Simulation summary

## Ca4ZnAl (P4/mmm)
SCAN results
remark: doubtful: it includes the strain energy of another functional's geometry
energy of formation: -0.17 eV per atom

## MnPbO3 (R-3)
BLYP results
remark: doubtful: it includes the strain energy of another functional's geometry
energy of formation: -1.62 eV per atom

## A15 Zr3Sn
r²SCAN results
energy of formation: -0.41 eV per atom

## In2PSb (Cm)
SevenNet-l3i5 (machine-learned potential) results
energy of formation: -0.16 eV per atom

## Cu2CdCl4 (P-42m)
PET-OMAD-S (machine-learned potential) results
energy of formation: -0.68 eV per atom

## Ru5PtAl6 (C2/m)
SG4 results
energy of formation: -0.74 eV per atom

## CsKCdO2 (C2/m)
r²SCAN results
energy of formation: -1.21 eV per atom

## ScTa3Zr2 (P-62m)
r2SCAN-L results
energy of formation: 0.23 eV per atom